With LDA, we obtain for tetragonal BaTiO3 (space group P4mm) a hole mass (harmonic mean over directions) of 1.129 m_e.
Calculations on Ga4SbAs3 (space group Cm, monoclinic) (+3% uniaxial deformation along [001]) with r2SCAN yield a calculated band gap of 0.0 eV. Experimentally, GaAs0.75Sb0.25 (alloy, F-43m) has a band gap of 1.08 eV (film, 300 K, photoemission).
With r2SCAN, we obtain for Pt2CoAl4 (space group P4/mmm, tetragonal) a volume of 15 Å³/atom.
Calculations on Hg3ZnSe2Te2 (space group R3m) with PET-OMat-S (machine-learned potential) yield an energy of formation of -0.2 eV/atom.
With HSE06, we obtain for BaSrMgGa2Sb4 (space group Cm, monoclinic) a calculated band gap of 0.0 eV.
With PET-OMat-S (machine-learned potential), we obtain for LaPd4Al3 (space group R-3m, rhombohedral) a volume of 18 Å³/atom.
Calculations on Pd2Cu13 (space group P-1, triclinic) (ε_biax = +3% in the (001) plane, all other strains zero) with GAM yield a density of states within about 0.4 eV of the Fermi level of 0.319 states/eV per atom.
Calculations on vacancy-ordered double perovskite Cs2PtCl6 with vdW-DF3-opt1 yield a hole mass (harmonic mean over directions) of 3.121 m_e.